First-principles data

Crystal	Space group	System	Functional	K atoms taken up per formula unit
KCaVO4	Cc	element: K	the filling of voids (r2SCAN)	1